Pd$_3$In [Pm$\bar{3}$m], uniaxial strain ∥ [001]: -1% | HSE06 | density of states within about 0.2 eV of the Fermi level: 0.478 states/eV per atom | mean Fermi velocity: 5.351 10⁵ m/s | energy relative to the unstrained cell: 0.103 meV/atom | uniaxial stress, positive in tension: -0.298 GPa
Y3Ru2Ni [P4/mmm], +2% biaxial strain in the (110) plane, other dimensions held | PBEsol | density of states within about 0.2 eV of the Fermi level: 0.460 states/eV per atom | energy relative to the unstrained cell: 11.36 meV/atom | mean in-plane stress, positive in tension: 4.580 GPa
BaAg$_2$Si$_2$ [I4/mmm], -1% (110) biaxial strain | r²SCAN+SOC | density of states within about 0.2 eV of the Fermi level: 0.354 states/eV per atom | energy relative to the unstrained cell: 1.782 meV/atom | mean in-plane stress, positive in tension: -1.337 GPa
Eu$_2$PdCuP$_2$ [P$\bar{6}$m2] | PBEsol | density of states within about 0.2 eV of the Fermi level: 2.321 states/eV per atom | spin polarisation near the Fermi level: 95.55 % | shear modulus (Hill average): 49.67 GPa | Young's modulus (Hill average): 126.0 GPa | elastic constant C11: 188.3 GPa | elastic constant C12: 76.22 GPa
Hf$_2$Mn$_3$Fe [R$\bar{3}$m] | vdW-DF-cx | density of states within about 0.2 eV of the Fermi level: 0.983 states/eV per atom | spin polarisation near the Fermi level: 3.45 % | largest spin moment on one atom: 1.401 μB
BaSr$_2$CaPd [P4/mmm] | AM05 | density of states within about 0.2 eV of the Fermi level: 0.833 states/eV per atom
ordered PtGe$_{0.5}$Si$_{0.5}$ [Cm], with the lattice vectors of Sn$_2$GeSi | PBEsol | density of states within about 0.2 eV of the Fermi level: 0.420 states/eV per atom | Drude plasma energy (mean over directions): 5.558 eV | resistivity times mean free path, ρλ (mean over directions): 12.84 10⁻¹⁶ Ω m²
Mg$_2$NiAu [Fm$\bar{3}$m], with the lattice vectors of Mg$_2$NiCu | vdW-DF2 | density of states within about 0.2 eV of the Fermi level: 0.409 states/eV per atom | mean Fermi velocity: 8.452 10⁵ m/s | largest spin moment on one atom: 0.000 μB
Ni$_2$B [I4/mcm], uniaxial strain ∥ [001]: -2.4% | AM05 | density of states within about 0.2 eV of the Fermi level: 0.645 states/eV per atom
Y$_2$Sc$_2$Ge$_2$N [I4/mmm] | BEEF-vdW | density of states within about 0.2 eV of the Fermi level: 0.846 states/eV per atom
B19 WIr [Pmma], +1.5% biaxial strain in the (100) plane, other dimensions held | r2SCAN | density of states within about 0.2 eV of the Fermi level: 0.623 states/eV per atom | mean Fermi velocity: 5.712 10⁵ m/s | energy relative to the unstrained cell: 16.70 meV/atom | mean in-plane stress, positive in tension: 11.51 GPa
LuZrTi2P2 [I4mm] | HSE12s | density of states within about 0.2 eV of the Fermi level: 0.505 states/eV per atom